First-principles data

RPBE//rev-vdW-DF2 run on bond scission of adsorbed CF3C(O)CC(O)CF2O that gives CF3C(O)CC(O)CFO* and F* on copper (111) finished: activation barrier from the adsorbed reactant = 0.40 eV
r2SCAN run on amorphous InGaZnO4 (cooled at 270 K/ps), Zn atom (bonded to 5 O; to 4 O without the defect; 3.70 Å from the defect) at an O vacancy (charge +2; the missing O was bonded to 1 In, 1 Ga and 2 Zn; nearest metals Zn at 1.6 Å, In at 2.3 Å, Zn at 2.3 Å, Ga at 2.7 Å and In at 3.4 Å) (remark: such values missed their lab check; a learned potential made the glass) finished: quadrupole coupling C_Q of ⁶⁷Zn = -33.7 MHz, field-gradient asymmetry η = 0.75
unimolecular rate theory on ωB97M-V//PBE0-D3(BJ) run on gaseous Cl2, at 10 Pa with 100 Pa N2 as the bath gas (remark: this method missed its lab check on main-group rates) finished: log10 of an upper bound on the total one-step unimolecular decomposition rate in s⁻¹ (100 °C) = -26.8, log10 of an upper bound on the total one-step unimolecular decomposition rate in s⁻¹ (200 °C) = -19.7, log10 of an upper bound on the total one-step unimolecular decomposition rate in s⁻¹ (300 °C) = -15.1, log10 of an upper bound on the total one-step unimolecular decomposition rate in s⁻¹ (400 °C) = -11.9
HSE06 run on interstitial H in amorphous Ga-Zn oxide (Ga:Zn = 1:5), 150-atom sample no. 1, Fermi level at the conduction band minimum, against ½H2 (remark: a learned potential made the glass; not checked against measurements) finished: formation energy at the most stable site (charge +1) = -0.89 eV, formation energy at the most stable site (charge -1, counting only the hydride at -1) = 0.04 eV
r2SCAN run on amorphous multicomponent oxide with In, Ga and Zn cations in a mole ratio of 5:1:6, Zn atom (bonded to 4 O at 1.92 to 2.03 Å), no defects, quench #4 (remark: such values missed their lab check; a learned potential made the glass) finished: quadrupole coupling C_Q of ⁶⁷Zn = 15.9 MHz, field-gradient asymmetry η = 0.46
rev-vdW-DF2 run on Co(SiF3)(CO)4 crystal, molecular crystal, space group Cmce, 4 formula units per primitive cell (remark: this method missed its lab check on differences between like compounds) finished: change in zero-point energy on sublimation = -2.5 kJ/mol
rev-vdW-DF2 run on reaction CoCp(CO)* → Co(CO)* + (Cp)* on Al/Co-terminated CoAl(110) (remark: this method missed its lab check; DFT didn't follow the whole path) finished: activation barrier from the adsorbed reactant = 1.25 eV
HSE06 run on monoclinic HfO2 in P21/c, interstitial F next to interstitial H, net spin 1 μB at charge +1 and 0 μB at charge 0 finished: mass-weighted displacement ΔQ between the charge states (+1/0) = 3.51 amu^½ Å, largest displacement of an atom between the charge states (+1/0) = 0.30 Å
PBEsol + Landauer transport run on F solute at the Σ5 (310)[001] STGB in bcc W, interstitial, 1.26 solute atoms/nm² (remark: the same calculation in r2SCAN missed its lab check on pure metals' clean boundaries; may not be converged) finished: specific resistance added to the clean boundary's = 0.1 fΩ m², specific resistance = 1.13 fΩ m², mean electron reflection probability = 51.8 %, Landauer conductance per area = 0.4585 ×10¹⁵ S/m²
HSE06 run on B4 zinc oxide, Mg replacing Zn, zero net charge finished: on-site force constant of Mg (softest direction) = 12.6 eV/Å², on-site force constant of Mg (intermediate direction) = 13.8 eV/Å², on-site force constant of Mg (stiffest direction) = 13.8 eV/Å²
rev-vdW-DF2 run on C–O bond cleavage in chemisorbed CO, leaving C and O adatoms on Mo(110) finished: C-O distance in the transition state (breaking bond) = 1.88 Å, magnitude of the transition state's imaginary frequency (rigid slab) = 526 cm-1, net Bader charge on the adsorbate in the transition state = -1.66 e, zero-point correction to the forward barrier = -0.05 eV
r2SCAN + Kubo-Greenwood on PBEsol geometries run on Al5Mo in R-3c, Al randomly substituted for Mo, mean over directions with stationary atoms, defect-to-lattice-site ratio 6.2:100, or 38% of the molybdenum positions (remark: not checked against measurements) finished: residual resistivity = 103 μΩ cm, residual resistivity per defect concentration = 16 μΩ cm per % of sites
r2SCAN on r2SCAN+rVV10 geometries run on isolated slab with 6 metal-atom layers built from bulk P42/nmc HfO2 in the (101) orientation, indexed on a 3.6 × 3.6 × 5.2 Å cell, bare, doped with 1 Ta for Hf and 1 N for O per 45 Å² cell, dopants in the middle layers (remark: not checked against measurements; the doped film is only metastable) finished: solution energy (taking up monoclinic TaON and giving off monoclinic HfO2) = 0.622 eV per Ta, magnitude of the change on doping in the vacuum-level step = 0.03 eV
r2SCAN+rVV10//rev-vdW-DF2 run on C6H6* on Si-terminated C54-TiSi2(111) precovered with 17.6 Si*/nm², supercell area of 1.82 nm² (remark: the same calculation in rev-vdW-DF2 missed its lab check on clean surfaces; the layer is metastable; the clean surface's cell may differ in width) finished: change in adsorption energy from the clean surface (positive if weaker) = 0.03 eV
r2SCAN run on interstitial H in amorphous Ga2O3, charge -1, as a hydroxyl whose O is bonded to Ga at 1.84 Å, Ga at 2.10 Å, with the next O 1.59 Å from H (remark: a learned potential made the glass; this method's wavenumbers just missed their lab check) finished: harmonic O-H stretch wavenumber = 2961 cm-1, O-H bond length = 1.003 Å, Bader charge of H = 0.65 e
r2SCAN run on amorphous In-Ga-Zn oxide (In:Ga:Zn = 2:2:1), O atom (bonded to 4 In; 3.04 Å from the defect) at interstitial H (charge -1; as H on metal; nearest metals Zn at 1.9 Å, In at 1.9 Å, In at 2.1 Å, In at 3.2 Å and In at 3.3 Å) (remark: such values missed their lab check; a learned potential made the glass; usually not the lowest form at this charge) finished: quadrupole coupling C_Q of ¹⁷O = 1.50 MHz, field-gradient asymmetry η = 0.66
RPBE ΔSCF on r2SCAN+rVV10 geometries run on O-precovered Ru(0001) (0.25 ML, hcp sites, 2×2), C atom (bonded to 3 H and C) of intact adsorbed EtSH, adsorbed at an areal density of 0.99/nm² (remark: its lab check passed, but had no case like this) finished: core-level C 1s binding energy (from the Fermi level, calibrated to one measured line) = 284.80 eV
ωB97X-V run on the transition state of the gas-phase silylation MoCl5 + SiH2Cl2 → Mo(SiHCl2)Cl4 + HCl, doublet path finished: magnitude of the imaginary frequency = 651 cm-1, Mo-H distance (additional bond between the two reactants) = 1.91 Å, Mo-H Mayer bond order (additional bond between the two reactants) = 0.22, total Hirshfeld charge on the first reactant's atoms = -0.11 e, net spin population on the first reactant's atoms = 1.05
HSE06-D3(BJ)//r2SCAN+rVV10 run on pristine GaP(110), reaction Al(CH3)3(g) → Al(CH3)2* + CH3* (dissociative adsorption; Al(CH3)2 goes to the P atom and CH3 to the Ga atom) at two bonded surface atoms (bare Ga and bare P), cell area 1.25 nm² (remark: its k-points omit Γ, so the gap may be too wide) finished: computed gap of the thin slab with its surface states (before the step) = 2.34 eV, highest occupied level of the slab (before the step, relative to vacuum) = -6.03 eV, lowest unoccupied level of the slab (before the step, relative to vacuum) = -3.69 eV, computed gap of the thin slab with its surface states (at the transition state) = 2.38 eV, computed gap of the thin slab with its surface states (with the products adsorbed) = 2.40 eV
DD-PBE0 on HSE06 geometries run on alpha-quartz SiO2 in P3221, Ga on Si's site, charge 0, spin 1/2, about C1 symmetry, nucleus: O with 1 Si at 1.69 Å and 1 Ga at 2.00 Å, with the most spin (remark: HSE06, which gave the structure, may spread the hole too far) finished: isotropic ¹⁷O hyperfine coupling a = -64.0 MHz, axial ¹⁷O hyperfine coupling b (A∥ = a + 2b) = -137 MHz, quadrupole coupling eQVzz/h of ¹⁷O = -15.0 MHz, net spin on the atom (in its Voronoi cell) = 0.926 electrons
scalar-relativistic r2SCAN run on an isolated pair of neutral H and Ag atoms, lowest electronic state found finished: highest occupied orbital energy (0.05 Å apart) = -5.69 eV, highest occupied orbital energy (0.07 Å apart) = -5.67 eV, highest occupied orbital energy (0.1 Å apart) = -5.67 eV, highest occupied orbital energy (0.125 Å apart) = -5.69 eV, highest occupied orbital energy (0.15 Å apart) = -5.71 eV, highest occupied orbital energy (0.2 Å apart) = -5.72 eV
transition-state theory on optB88-vdW//r2SCAN+rVV10 (no better than guessing on published processes) run on bare Ru(0001) versus amorphous HfO2 with 6.7 OH per nm², initial uptake of HfCl4 after the inhibitor butylphosphonic acid (100 Pa; a full layer wherever it stays), precursor at 10 Pa (remark: r2SCAN+rVV10 missed its lab check on sticking probabilities; first steps on ideal surfaces, not a film's selectivity; one patch of a glass that a learned potential made; this approach missed its lab check on selectivity; uptake on HfO2 may be too high; uptake on Ru(0001) is rough) finished: log10 of the uptake rate on Ru(0001) over that on HfO2 (150 °C) = -18.9, log10 of the uptake rate on Ru(0001) over that on HfO2 (250 °C) = -15.7
HSE06 (partly with r2SCAN force constants) + T-matrix and Boltzmann transport run on c-silicon, substitutional Zn impurity, neutral charge state, spin moment 2 μ_B, defect density 1×10²⁰ cm⁻³ (remark: the same calculation in r2SCAN missed its lab check; leaves out scattering by the defect's spin or reorientation; rough, as its electronic state depends on the k-points) finished: lattice thermal conductivity at 300 K (free paths limited by boundaries to 20 nm) = 12.4 W/(m K), lattice thermal conductivity at 300 K (free paths limited by boundaries to 100 nm) = 21.8 W/(m K), lattice thermal conductivity at 300 K (free paths limited by boundaries to 1000 nm) = 33.1 W/(m K)
r2SCAN on HSE06 geometries run on α-alumina in R-3c, Fe replacing Al, charge -1, spin 2, about C1 symmetry, nucleus: O with 3 Al at 1.81 to 1.93 Å and 1 Fe at 2.14 Å, 2.14 Å from the atom with the most spin, mean of 3 alike finished: quadrupole coupling eQVzz/h of ¹⁷O = 2.37 MHz, net spin on the atom (in its Voronoi cell) = 0.052 electrons